| compound | system | method | remark | result |
|---|---|---|---|---|
| adsorbed Al(CH3)2I → adsorbed Al(CH3)2 + adsorbed I on η2-CuAl(001) with Al/Cu termination, lattice axes labelled so that b < c < a | - | r2SCAN+rVV10//rev-vdW-DF2 | the same calculation in rev-vdW-DF2 missed its lab check | forward barrier Ea,fwd, referenced to the adsorbed reactant 0.41 eV; saddle-point energy with respect to the gaseous reactant -1.48 eV |
| cleavage of adsorbed CH3CH2I to adsorbed CH2CH2I plus adsorbed H on Mo(110) precovered to 1.1 PhMe per nm² | 1.75 nm² cell | optB88-vdW//rev-vdW-DF2 | the same calculation in rev-vdW-DF2 missed its lab check on clean surfaces' barriers; the path may rise further; only an estimate, as no saddle converged; further bonds break past the saddle; the top lies below the separated reactants or products | forward barrier Ea,fwd, referenced to the adsorbed reactant 0.16 eV |
| Cl loss from SiH2Cl2* to give SiH2Cl* and Cl* on the Si-terminated (112) facet of tetragonal-phase WSi2 already covered by 8.0 Cl adatoms per nm² | 1.24 nm² cell | optB88-vdW//rev-vdW-DF2 | the same calculation in rev-vdW-DF2 missed its lab check on clean surfaces' barriers; the surface itself rearranges; the layer rearranges into a lower form than its reference; the layer has a lower arrangement that the search missed; the barrier may be too high, as the path starts above the reactants' lowest state; counts from the reactant's rearranged layer; the top may be too high, as its layer is in a higher form than the reactant's; may include a further rebuilding of the surface | forward barrier Ea,fwd, referenced to the adsorbed reactant 2.25 eV |
| the reaction Si2H6* → 2 SiH3* on Si-terminated TaSi2(10-12) precovered with 15.7 F per nm² | 1.53 nm² cell | r2SCAN+rVV10//rev-vdW-DF2 | the same calculation in rev-vdW-DF2 missed its lab check on clean surfaces' barriers; the surface itself rearranges; the layer rearranges into a lower form than its reference; it may split as it lands; the layer has a lower arrangement that the search missed; the barrier may be too high, as the path starts above the reactants' lowest state; counts from the reactant's rearranged layer; the top may be too high, as its layer is in a higher form than the reactant's; the search may have missed a lower arrangement of the layer; may include a further rebuilding of the surface; a lower path, on which other bonds change too, may exist | forward barrier Ea,fwd, referenced to the adsorbed reactant 1.76 eV |
| splitting of SiH2N(CH3)2* into N(CH3)2* + SiH2* on the mixed cobalt/silicon-terminated CoSi2(110) surface | - | r2SCAN+rVV10//rev-vdW-DF2 | the same calculation in rev-vdW-DF2 missed its lab check; the saddle has no imaginary mode on a rigid slab; the barrier may be too low, as DFT didn't follow the whole path | forward barrier Ea,fwd, referenced to the adsorbed reactant 0.78 eV |
| the reaction CH3I* → CH3* + I* on Ni/Si-terminated NiSi(010) (axes b < a < c) | - | optB88-vdW//rev-vdW-DF2 | the same calculation in rev-vdW-DF2 missed its lab check | forward barrier Ea,fwd, referenced to the adsorbed reactant 0.70 eV; saddle-point energy with respect to the gaseous reactant 0.02 eV |
| the reaction SiBr3CH3* → SiBr3* + CH3* on Si/Ti-terminated C54-TiSi2(131) (axes a < b < c) | - | RPBE//rev-vdW-DF2 | only an estimate, as no saddle converged; further bonds break past the saddle | forward barrier Ea,fwd, referenced to the adsorbed reactant 1.09 eV; saddle-point energy with respect to the gaseous reactant 1.01 eV |
| surface reaction Al(CH2CHCH2)(CH3)_ads → Al(CH3)_ads + CH2CHCH2_ads on NiAl(100), Al termination | - | rev-vdW-DF2 | this method missed its lab check | forward barrier Ea,fwd, referenced to the adsorbed reactant 0.05 eV |